Computed values

TM gives TaAu₄ [C2/m, #12] an electronic DOS in a window of about ±0.4 eV centered on the Fermi energy of 0.657 states/eV per atom.